Calculated properties

r2SCAN+rVV10//rev-vdW-DF2 run on Al(CH3CH(CH3)O)I2 adsorbed on Al-terminated Al3Ti(110) (remark: the same calculation in rev-vdW-DF2 missed its lab check on binding energies) finished: Gibbs adsorption energy within the harmonic approximation at 200 °C and 10 Pa = -1.57 eV, Gibbs adsorption energy within the harmonic approximation at 300 °C and 10 Pa = -1.27 eV, Gibbs adsorption energy within the harmonic approximation at 400 °C and 10 Pa = -0.97 eV
RPBE//rev-vdW-DF2 run on CF2CO* on Ir(211) (remark: the same calculation in rev-vdW-DF2 missed its lab check on binding energies) finished: Gibbs adsorption energy within the harmonic approximation at 200 °C and 10 Pa = -0.65 eV, Gibbs adsorption energy within the harmonic approximation at 300 °C and 10 Pa = -0.34 eV, Gibbs adsorption energy within the harmonic approximation at 400 °C and 10 Pa = -0.04 eV
RPBE//rev-vdW-DF2 run on Al(CH2CHCH2)I2 on the mixed aluminum/cobalt-terminated CoAl (110) surface (remark: the same calculation in rev-vdW-DF2 missed its lab check on binding energies; an adsorbate has partly split; close to its periodic image, so may depend on the cell's size; some starts fell apart, so it may be short-lived) finished: Gibbs adsorption energy within the harmonic approximation at 200 °C and 10 Pa = 0.04 eV, Gibbs adsorption energy within the harmonic approximation at 300 °C and 10 Pa = 0.37 eV, Gibbs adsorption energy within the harmonic approximation at 400 °C and 10 Pa = 0.69 eV
rev-vdW-DF2 run on MoI3 adsorbed on Si-terminated t-MoSi2(112) (remark: this method missed its lab check on binding energies) finished: Gibbs adsorption energy within the harmonic approximation at 200 °C and 10 Pa = -4.07 eV, Gibbs adsorption energy within the harmonic approximation at 300 °C and 10 Pa = -3.77 eV, Gibbs adsorption energy within the harmonic approximation at 400 °C and 10 Pa = -3.47 eV
rev-vdW-DF2 run on cyclo[CH2CH2CH2CH2CH2CH2CH2CH2] surface species on copper (111) (remark: this method missed its lab check on binding energies) finished: Gibbs adsorption energy within the harmonic approximation at 200 °C and 10 Pa = 0.57 eV, Gibbs adsorption energy within the harmonic approximation at 300 °C and 10 Pa = 0.82 eV, Gibbs adsorption energy within the harmonic approximation at 400 °C and 10 Pa = 1.06 eV
rev-vdW-DF2 run on atomic F adsorbed on Si/Ti-terminated C54-TiSi2(131) (axes a < b < c) (remark: this method missed its lab check on binding energies) finished: Gibbs adsorption energy within the harmonic approximation at 200 °C and 10 Pa = -4.89 eV, Gibbs adsorption energy within the harmonic approximation at 300 °C and 10 Pa = -4.69 eV, Gibbs adsorption energy within the harmonic approximation at 400 °C and 10 Pa = -4.48 eV
rev-vdW-DF2 run on Si2H6* on Mo(321) (remark: this method missed its lab check on binding energies; some starts fell apart, so it may be short-lived) finished: Gibbs adsorption energy within the harmonic approximation at 200 °C and 10 Pa = -1.59 eV, Gibbs adsorption energy within the harmonic approximation at 300 °C and 10 Pa = -1.34 eV, Gibbs adsorption energy within the harmonic approximation at 400 °C and 10 Pa = -1.08 eV
optB88-vdW//rev-vdW-DF2 run on SiH2Cl2/HfSi(210) (Si termination, lattice parameters b < c < a) (remark: the same calculation in rev-vdW-DF2 missed its lab check on binding energies) finished: Gibbs adsorption energy within the harmonic approximation at 200 °C and 10 Pa = -0.44 eV, Gibbs adsorption energy within the harmonic approximation at 300 °C and 10 Pa = -0.18 eV, Gibbs adsorption energy within the harmonic approximation at 400 °C and 10 Pa = 0.07 eV
r2SCAN+rVV10//rev-vdW-DF2 run on SiCl4* on W(110) (remark: the same calculation in rev-vdW-DF2 missed its lab check on binding energies) finished: Gibbs adsorption energy within the harmonic approximation at 200 °C and 10 Pa = 0.44 eV, Gibbs adsorption energy within the harmonic approximation at 300 °C and 10 Pa = 0.67 eV, Gibbs adsorption energy within the harmonic approximation at 400 °C and 10 Pa = 0.90 eV
r2SCAN+rVV10//rev-vdW-DF2 run on CH3CHCH2* on Co(0001) (remark: the same calculation in rev-vdW-DF2 missed its lab check on binding energies) finished: Gibbs adsorption energy within the harmonic approximation at 200 °C and 10 Pa = -0.07 eV, Gibbs adsorption energy within the harmonic approximation at 300 °C and 10 Pa = 0.20 eV, Gibbs adsorption energy within the harmonic approximation at 400 °C and 10 Pa = 0.47 eV
rev-vdW-DF2 run on AlHCl2 on the mixed aluminum/iridium-terminated IrAl (110) surface (remark: this method missed its lab check on binding energies; a bond is so stretched that an adsorbate may be little more than its pieces) finished: Gibbs adsorption energy within the harmonic approximation at 200 °C and 10 Pa = -1.76 eV, Gibbs adsorption energy within the harmonic approximation at 300 °C and 10 Pa = -1.51 eV, Gibbs adsorption energy within the harmonic approximation at 400 °C and 10 Pa = -1.26 eV
optB88-vdW//rev-vdW-DF2 run on SiF4 adsorbed at the (011) face of PtSi with Si termination (axis convention b < a < c) (remark: the same calculation in rev-vdW-DF2 missed its lab check on binding energies) finished: Gibbs adsorption energy within the harmonic approximation at 200 °C and 10 Pa = 0.77 eV, Gibbs adsorption energy within the harmonic approximation at 300 °C and 10 Pa = 0.98 eV, Gibbs adsorption energy within the harmonic approximation at 400 °C and 10 Pa = 1.19 eV